The (10-10) surface of CoAg in P-3m1 (7.0 Å film) was studied in HSE06, where its computed band gap equals 0.0 eV.
Within r²SCAN, Sr2Au4Ga3Ge in C222, #21 is found to have a lattice constant a of 6.410 Å, a lattice constant b of 6.415 Å and a lattice constant c of 10.44 Å.
Substitutional gold on the platinum site (site 2 of 5) in Ru7Rh2Pt5 in P3m1, #156 (dopant: Au, 6.67%) was studied in r²SCAN, where its lattice constant a equals 2.729 Å, its lattice constant c equals 30.99 Å, its mean distance from the doped site to its 12 nearest neighbours equals 2.793 Å and its change in volume per atom equals 0.340 %.
Within WC, the (111) MgGa3 surface in Pm-3m, #221 (film thickness 9.5 Å) (remark: doubtful: the k-mesh, or the interpolation on it, may be too coarse) is found to have a density of states within about 0.2 eV of the Fermi level of 0.391 states/eV per atom.
A neutral vacant selenium site in SnSSe in P6_3mc, #186 (24-atom supercell, referenced to the pure elements) was studied in r²SCAN+D3(BJ), where its defect formation energy equals 1.7 eV.
Within mBEEF, PtCu3 in I4/mmm, #139 is found to have a density of states within about 0.4 eV of the Fermi level of 0.364 states/eV per atom.
Within PBEsol, Zn substituting for Mn in Mn3Al10 in P63/mmc (1 in 6) (remark: doubtful) is found to have a net spin moment of the cell of 3.852 μB.
the (110) LaAu2 surface in Imma, #74 (film thickness 7.8 Å) was studied in PBEsol, where its work function equals 3.5 eV.
Within SCAN+rVV10, the (110) Sr3Au2Ga4 surface in C2/m, #12 (film thickness 8.3 Å) (remark: doubtful: it includes the strain energy of another functional's geometry) is found to have a surface energy of 1.0 J/m2.
Within PBEsol, the (110) SrCuGe surface in I4_1md, #109 (film thickness 4.6 Å) is found to have a work function of 2.7 eV.
Substitutional chlorine on the bromine site in a sheet of ZrS2Br2 (dopant: Cl, 25%) was studied in HISS (remark: doubtful: the result may have an error that comes from the set-up or the analysis), where its ionization energy equals 7.2 eV.
As substituting for Te in CsRbHgTe in F-43m (1 in 8) was studied in LDA (remark: doubtful: it includes the strain energy of another functional's geometry), where its substitution energy equals 2.7 eV.
Substitutional gold on the palladium site in Ca3PdAg2 in P4/mmm, #123 (1 in every 4 substituted) was studied in r²SCAN, where its density of states within about 0.4 eV of the Fermi level equals 0.560 states/eV per atom.
the (001) Ta2MoO6 surface in P4_2/mnm, #136 (film thickness 4.3 Å) was studied in vdW-DF-cx, where its work function equals 3.4 eV.
Substitutional zinc on the aluminum site (site 2 of 5) in RuPtNi3Al5 in P4mm, #99 (1 in every 20 substituted) was studied in TM, where its density of states within about 0.4 eV of the Fermi level equals 0.424 states/eV per atom.
La substituting for Ca (next to 8 Ag) in Ca3Ag2Ga in P4/mmm (3.7% La) was studied in r²SCAN, where its lattice constant a equals 3.632 Å, its lattice constant c equals 11.33 Å, its mean distance from the doped site to its 8 nearest neighbours equals 3.212 Å and its change in volume per atom equals 0.543 %.
Within r²SCAN, the (11-20) Be2Hf surface in P6/mmm, #191 (film thickness 7.5 Å) is found to have a work function of 4.4 eV.
Within PET-MAD-S 1.6 (machine-learned potential), neutral antisite copper on the palladium sublattice in Sr2PdCuAs2 in P-6m2, #187 (24-atom supercell, referenced to the pure elements) is found to have a defect formation energy of 0.4 eV.
ZrTiN in Pmn2_1, #31 was studied in r²SCAN, where its energy of formation equals -1.4 eV/atom.
Within r²SCAN, Co2PtNi9 in P-3m1 is found to have a Poisson's ratio (Hill average) of 0.295, a longitudinal speed of sound in a polycrystal of 5.772 km/s, a transverse speed of sound in a polycrystal of 3.111 km/s and an elastic Debye temperature of 463.7 K.
Substitutional chlorine on the sulfur site in a sheet of MoSSe (1 in every 12 substituted) was studied in PBEsol (remark: doubtful), where its substitution energy equals 1.1 eV.
Within PBEsol+DMFT, Ni5AuInCo in Immm, #71 is found to have a largest lasting moment of a d shell in the paramagnet of 1.596 μB and a largest instantaneous moment of a d shell of 1.861 μB.
Within LDA, the (100) InGa2P3 surface in C2/m, #12 (film thickness 17.9 Å) is found to have an ionization energy of 4.7 eV.
the (110) LiNi2Si surface in Fm-3m, #225 (film thickness 7.7 Å) was studied in r²SCAN, where its surface energy equals 1.4 J/m2.